rev-vdW-DF2 run on decomposition of the HBr adsorbate to Br and H adatoms on molybdenum (321) (remark: the saddle is mainly another motion than the bond's breaking) finished: Br-H distance in the transition state (breaking bond) = 1.46 Å, magnitude of the transition state's imaginary frequency (rigid slab) = 309 cm-1, net Bader charge on the adsorbate in the transition state = 0.00 e, zero-point correction to the forward barrier = -0.02 eV